DFT results

At the PET-MAD-S 1.6 (machine-learned potential) level, Y₂PCl₂F (space group Pmmm, No. 47) shows a Hill shear modulus of 33.49 GPa and an aggregate Young's modulus Y (VRH) of 85.26 GPa. According to MACE-MPA-0+D3(BJ) (machine-learned potential), Ba2ZrSnO6 (space group P4/mmm) has a Hill shear modulus of 85.73 GPa, an aggregate Young's modulus Y (VRH) of 215.3 GPa, a C11 of 275.5 GPa, a C12 of 79.41 GPa, a C13 of 82.17 GPa and a C33 of 283.4 GPa. At the SevenNet-0 (machine-learned potential) level, AgAlOSe (space group R3m, No. 160) shows a Hill shear modulus of 16.69 GPa, an aggregate Young's modulus Y (VRH) of 45.39 GPa, a C11 of 159.6 GPa, a C12 of 99.07 GPa, a C13 of 13.44 GPa and a C33 of 47.01 GPa. According to DFT-PBEsol, skutterudite IrSb₃ has a Hill shear modulus of 64.15 GPa, an aggregate Young's modulus Y (VRH) of 161.0 GPa, a C11 of 215.1 GPa, a C12 of 56.62 GPa and a C44 of 55.67 GPa. In experiments on NbC (Fm-3m), the shear modulus is 188 GPa (B1, 300 K), the Young's modulus is 580 GPa, the C11 is 620 GPa (rock salt, single crystal), the C12 is 200 GPa (rock salt, single crystal) and the C44 is 150 GPa (rock salt, single crystal). At the PET-OMAD-S (machine-learned potential) level, cubic NbC shows a Hill shear modulus of 133.9 GPa, an aggregate Young's modulus Y (VRH) of 343.7 GPa, a C11 of 535.1 GPa, a C12 of 129.5 GPa and a C44 of 100.8 GPa. According to MACE-MPA-0 (machine-learned potential), LuPdZnAl (space group F4̄3m, No. 216) has a Hill shear modulus of 13.78 GPa, an aggregate Young's modulus Y (VRH) of 39.59 GPa, a C11 of 120.4 GPa, a C12 of 94.95 GPa, a C44 of 14.55 GPa and a Poisson's ratio (Voigt–Reuss–Hill average) of 0.436. According to SevenNet-l3i5+D3(BJ) (machine-learned potential), Au₃AsSe₃ (space group R3c, No. 161) has a Hill shear modulus of 12.48 GPa, an aggregate Young's modulus Y (VRH) of 33.79 GPa, a C11 of 53.14 GPa, a C12 of 29.68 GPa, a C13 of 33.27 GPa and a C33 of 47.01 GPa. According to PET-MAD-S 1.6 (machine-learned potential), CdBe₄SSe₄ (space group Imm2, No. 44) has a Hill shear modulus of 44.00 GPa, an aggregate Young's modulus Y (VRH) of 110.0 GPa, a Poisson's ratio (Voigt–Reuss–Hill average) of 0.249, a longitudinal wave velocity of the polycrystalline aggregate of 5.440 km/s, a polycrystalline transverse sound velocity of 3.143 km/s and a θD from elastic constants of 392.7 K. According to DFT-r2SCAN, Mg2SeTe (space group R3m) has a Hill shear modulus of 15.50 GPa, an aggregate Young's modulus Y (VRH) of 41.45 GPa, a C11 of 67.44 GPa, a C12 of 31.25 GPa and a C13 of 27.50 GPa. At the PET-OMat-S (machine-learned potential) level, ordered Sn₀.₂₅Ge₀.₇₅S (space group Cmmm, No. 65) shows a Hill shear modulus of 32.96 GPa, an aggregate Young's modulus Y (VRH) of 84.83 GPa, a Poisson's ratio (Voigt–Reuss–Hill average) of 0.287, a longitudinal wave velocity of the polycrystalline aggregate of 4.940 km/s, a polycrystalline transverse sound velocity of 2.700 km/s and a θD from elastic constants of 323.2 K. According to MEAM (force field), MnFe2Ni (space group P3m1) has a Hill shear modulus of 53.49 GPa, an aggregate Young's modulus Y (VRH) of 145.0 GPa, a C11 of 249.0 GPa, a C12 of 140.2 GPa, a C13 of 114.3 GPa and a C33 of 267.8 GPa. At the DFT-PBEsol level, ordered AlP₀.₅Sb₀.₅ (space group P3m1, No. 156) shows a Hill shear modulus of 34.14 GPa, an aggregate Young's modulus Y (VRH) of 87.08 GPa, a C11 of 113.9 GPa, a C12 of 43.78 GPa and a C13 of 32.59 GPa. According to MACE-MPA-0 (machine-learned potential), Mn₂PtNi₉ (space group P4/mmm, No. 123) has a Hill shear modulus of 95.30 GPa, an aggregate Young's modulus Y (VRH) of 245.7 GPa, a C11 of 281.2 GPa, a C12 of 154.4 GPa, a C13 of 150.4 GPa and a C33 of 272.8 GPa. According to PET-MAD-S 1.6+D3(BJ) (machine-learned potential), GeSSe (space group P3m1, No. 156) has a Hill shear modulus of 19.50 GPa, an aggregate Young's modulus Y (VRH) of 50.19 GPa, a C11 of 128.9 GPa, a C12 of 55.03 GPa, a C13 of 12.65 GPa and a C33 of 32.26 GPa. According to SevenNet-l3i5 (machine-learned potential), CsRbSnCl₆ (space group F4̄3m, No. 216) has a Hill shear modulus of 4.40 GPa, an aggregate Young's modulus Y (VRH) of 11.42 GPa, a C11 of 13.72 GPa, a C12 of 7.31 GPa, a C44 of 5.43 GPa and a Poisson's ratio (Voigt–Reuss–Hill average) of 0.298. According to DFT (LDA), In4PSb3 (space group P-4m2) has a Hill shear modulus of 24.22 GPa, an aggregate Young's modulus Y (VRH) of 62.76 GPa, a C11 of 88.39 GPa, a C12 of 25.22 GPa, a C13 of 40.08 GPa and a C33 of 72.46 GPa.